ordered Ta0.6Nb0.4 [I4/mmm, tetragonal] by r²SCAN => position of the reflectivity dip 570 nm, reflectivity at the bottom of the spectral dip 42 %
CaRu2C2 [I4/mmm] by r²SCAN => position of the reflectivity dip 670 nm, reflectivity at the bottom of the spectral dip 33 %
CaMg3Bi3 [R-3, rhombohedral] by r²SCAN+rVV10 => position of the reflectivity dip 740 nm, reflectivity at the bottom of the spectral dip 18 %
MgAg4Zn3 [P4/mmm] by r²SCAN => position of the reflectivity dip 540 nm, reflectivity at the bottom of the spectral dip 56 %
Ag3Au [Pmmn, orthorhombic] by r²SCAN => position of the reflectivity dip 410 nm, reflectivity at the bottom of the spectral dip 35 %
YPdZnIn [F-43m] by r²SCAN => position of the reflectivity dip 440 nm, reflectivity at the bottom of the spectral dip 37 %
Mg2PtAg [Fm-3m, cubic] by r²SCAN => position of the reflectivity dip 520 nm, reflectivity at the bottom of the spectral dip 56 %
In10GaSn4 [I4/m, tetragonal] by r²SCAN => position of the reflectivity dip 570 nm, reflectivity at the bottom of the spectral dip 63 %
Tm3Cu4Si4 [Immm] by r²SCAN => position of the reflectivity dip 530 nm, reflectivity at the bottom of the spectral dip 45 %
Y2NiSi3 [P6/mmm, hexagonal] by r²SCAN => position of the reflectivity dip 460 nm, reflectivity at the bottom of the spectral dip 41 %
Ag5Te2Se2 [C2/m, monoclinic] by r²SCAN+rVV10 => position of the reflectivity dip 650 nm, reflectivity at the bottom of the spectral dip 31 %
Mg2Au4Al3 [Cmce, orthorhombic] by r²SCAN => position of the reflectivity dip 460 nm, reflectivity at the bottom of the spectral dip 58 %
La4RhPtTe2 [P2/m, monoclinic] by r²SCAN+rVV10 => position of the reflectivity dip 660 nm, reflectivity at the bottom of the spectral dip 26 %
La2Pd2GeSb [P-6m2, hexagonal] by r²SCAN => position of the reflectivity dip 550 nm, reflectivity at the bottom of the spectral dip 32 %
SrAuGa6 [P4/mmm, tetragonal] by r²SCAN => position of the reflectivity dip 620 nm, reflectivity at the bottom of the spectral dip 54 %
Sr2CuIn3 [Fmmm, orthorhombic] by r²SCAN => position of the reflectivity dip 410 nm, reflectivity at the bottom of the spectral dip 41 %
Pt2RhIn [P4/mmm, tetragonal] by r²SCAN => position of the reflectivity dip 660 nm, reflectivity at the bottom of the spectral dip 59 %
LaAuIn3 [I4mm, tetragonal] by r²SCAN => position of the reflectivity dip 520 nm, reflectivity at the bottom of the spectral dip 58 %
Fe3Co [Cmcm, orthorhombic] by r²SCAN => position of the reflectivity dip 410 nm, reflectivity at the bottom of the spectral dip 51 %
YMg2Al2 [I4/mmm] by r²SCAN => position of the reflectivity dip 480 nm, reflectivity at the bottom of the spectral dip 50 %
BaAlAs2 [Immm, orthorhombic] by r²SCAN+rVV10 => position of the reflectivity dip 530 nm, reflectivity at the bottom of the spectral dip 26 %
CuTaS2 [P63mc, hexagonal] by r²SCAN => position of the reflectivity dip 400 nm, reflectivity at the bottom of the spectral dip 31 %
Zr3Cu2Ga4 [C2/m, monoclinic] by r²SCAN => position of the reflectivity dip 410 nm, reflectivity at the bottom of the spectral dip 42 %
TiPTe [Immm] by r²SCAN => position of the reflectivity dip 740 nm, reflectivity at the bottom of the spectral dip 46 %
Sc6IrSn2 [P-62m, hexagonal] by r²SCAN => position of the reflectivity dip 430 nm, reflectivity at the bottom of the spectral dip 38 %
TiRuIr6 [P4/mmm] by r²SCAN => position of the reflectivity dip 610 nm, reflectivity at the bottom of the spectral dip 64 %
Y3Mg2Rh3Zn [Amm2, orthorhombic] by r²SCAN => position of the reflectivity dip 600 nm, reflectivity at the bottom of the spectral dip 54 %
WRh6Zn5 [Cmmm, orthorhombic] by r²SCAN => position of the reflectivity dip 740 nm, reflectivity at the bottom of the spectral dip 53 %
V5Mn4Pd [P4/mmm] by r²SCAN => position of the reflectivity dip 510 nm, reflectivity at the bottom of the spectral dip 47 %
ordered TiNiCuIn0.5Al0.5 [P-4m2, tetragonal] by r²SCAN => position of the reflectivity dip 440 nm, reflectivity at the bottom of the spectral dip 42 %
Nd2Cu2Cd [Cmmm] by r²SCAN => position of the reflectivity dip 440 nm, reflectivity at the bottom of the spectral dip 42 %
Pt6AgSb [Fm-3m, cubic] by r²SCAN => position of the reflectivity dip 600 nm, reflectivity at the bottom of the spectral dip 57 %